Calculated properties

Formula, Space group, Functional, Remark, Formation energy per atom [eV atom⁻¹]
MgLa12In3, P4/mmm, optB88-vdW, doubtful: it includes the strain energy of another functional's geometry, -0.24